Computed values

Within GW (G₀W₀@r2SCAN), orthorhombic Se<sub>2</sub>Si is found to have a computed largest spacing between adjacent energy levels near the Fermi level of 3.275 eV and a computed highest occupied to lowest unoccupied eigenvalue gap of 3.275 eV. When Se2Si (phase not stated) is measured, the band gap is 2.4 eV. Within mBEEF, As substituting for Se in MgCd3SeTe3 in Amm2 (1 in 4) (remark: doubtful: it includes the strain energy of another functional's geometry) is found to have a ΔE<sub>sub</sub> of 2.06 eV. The neutral Se vacancy (site 1 of 5) in triclinic Mo<sub>3</sub>S<sub>3</sub>Se<sub>5</sub>W in P1 (24-atom cell, chemical potentials of the pure elements) was studied in DFT (LDA) (remark: doubtful: it includes the strain energy of another functional's geometry), where its formation energy equals 3.05 eV. The (110) surface of Ti3Mo in Imma (6.8 Å film) was studied in optB88-vdW (remark: doubtful: it includes the strain energy of another functional's geometry), where its surface energy equals 2.14 J/m^2. A Ca-for-Sn substitution in 4H-S<sub>2</sub>Sn in P6<sub>3</sub>mc (substituted fraction x = 1/8) was studied in r2SCAN+rVV10 (remark: doubtful), where its ΔE<sub>sub</sub> equals 0.04 eV. Within HISS+SOC, the (100) surface of NbTe4 in P4/mcc (19.5 Å film) is found to have a computed bandgap of 0.00 eV. As measured, bulk NbTe4 (P4/mcc) has a band gap of 0 eV (metallic, no gap). A Ga-for-In substitution (site 3 of 5) in orthorhombic As<sub>7</sub>In<sub>8</sub>P in Amm2 (substituted fraction x = 1/16) was studied in GW (G₀W₀@r2SCAN), where its computed largest spacing between adjacent energy levels near the Fermi level equals 0.307 eV and its computed highest occupied to lowest unoccupied eigenvalue gap equals 0.307 eV. Within BEEF-vdW, triclinic CoFe<sub>7</sub>Mn<sub>2</sub> in P1 (remark: doubtful: it includes the strain energy of another functional's geometry) is found to have a formation energy per atom of 0.07 eV atom⁻¹. A (110) slab of tetragonal GaNaO<sub>2</sub> in I-42d (film 3.7 angstroms in thickness) was studied in DFT-r2SCAN, where its surface energy equals 0.80 J/m^2. A Rb-for-Cs substitution in tetragonal Cl<sub>2</sub>Cs<sub>2</sub>F<sub>4</sub>Pt in I4/mmm (substituted fraction x = 1/8) was studied in DFT-HSE06, where its computed largest spacing between adjacent energy levels near the Fermi level equals 3.515 eV and its computed highest occupied to lowest unoccupied eigenvalue gap equals 3.515 eV. Within DFT (LDA), tetragonal Ru<sub>5</sub>YZr<sub>4</sub> in P4/mmm is found to have a computed bandgap of 0.00 eV. The neutral Zn vacancy (site 3 of 4) in rhombohedral CdMg<sub>2</sub>O<sub>7</sub>Zn<sub>4</sub> in R3m (42 atoms per supercell) was studied in DFT-r2SCAN, where its total spin magnetic moment of the cell equals 1.999 Bohr magnetons and its maximum site-projected spin moment equals 0.359 Bohr magnetons.